Calculated properties

* lead cobalt vanadium fluoride (Pb₂Co₃VF₁₂) [R3, no. 146]: HSE06 magnetic moment 0.00 μB/atom
* Li₂La₈Si₆O₂₅ [P3, no. 143]: r²SCAN magnetic moment 0.00 μB/atom
* lanthanum oxytelluride [I4/mmm, no. 139]: r²SCAN magnetic moment 0.00 μB/atom
* Hf6N2Te [C2221]: r²SCAN magnetic moment 0.00 μB/atom
* PoO(TeO₃) [Ima2, no. 46]: r²SCAN+rVV10 magnetic moment 0.00 μB/atom
* actinium selenide (Ac₂Se₃) [Pnma, no. 62]: r²SCAN magnetic moment 0.00 μB/atom
* Ru₉Rh₆PdAu₈ intermetallic [P6̄2m, no. 189]: r²SCAN magnetic moment 0.00 μB/atom
* MgPdAu₆ intermetallic [Fmmm, no. 69]: r²SCAN magnetic moment 0.00 μB/atom
* RbNaTlGaF₆ [F4̄3m, no. 216]: r²SCAN magnetic moment 0.00 μB/atom
* Ti2PdHg [P4/nmm]: r²SCAN magnetic moment 0.00 μB/atom
* CuPS [Pnma, no. 62]: r²SCAN magnetic moment 0.00 μB/atom
* tungsten nitride (W₅N₈) [P6₃/mmc, no. 194]: r²SCAN magnetic moment 0.00 μB/atom
* Ti₂Si₃Se [Cmcm, no. 63]: r²SCAN+rVV10 magnetic moment 0.00 μB/atom
* NaGdZn₆V₁₆O₄₈ [C2, no. 5]: r²SCAN (remark: the magnetic order is undecided) magnetic moment 0.10 μB/atom
* SrMgBe4N4 [P4/mcc]: HSE06 magnetic moment 0.00 μB/atom
* yttrium iridium germanide (YIrGe) [Pnma, no. 62]: r²SCAN magnetic moment 0.00 μB/atom
* CuBS2 [Pna21]: r²SCAN+rVV10 magnetic moment 0.00 μB/atom
* Ti₄C₃N [R3̄m, no. 166]: LDA magnetic moment 0.00 μB/atom
* Cs₄Li₃MgBiTe₃ [C2/m, no. 12]: HSE06+D3 magnetic moment 0.00 μB/atom
* lanthanum tungsten oxide (La₂WO₆) [Ccce, no. 68]: r²SCAN magnetic moment 0.00 μB/atom
* Mn₂Pb intermetallic [I4/mmm, no. 139]: r²SCAN magnetic moment 0.00 μB/atom
* Cu2Ta3S6 [P63/mmc]: r²SCAN magnetic moment 0.00 μB/atom
* lithium hafnium selenide (Li₂HfSe₃) [C2/m, no. 12]: r²SCAN magnetic moment 0.00 μB/atom
* CaGa₄ intermetallic [I4/mmm, no. 139]: r²SCAN magnetic moment 0.00 μB/atom